Computed values

Crystal  Space group  Case  Method  Remark  Energy relative to the C222 ordering with 67% unlike pairs [meV/atom]
SnSi₂O₆  C222, no. 21  ordering with P2 symmetry, 67% of pairs unlike  SevenNet-0 (machine-learned potential)  doubtful: a label or description may not fit the structure that was computed  17.35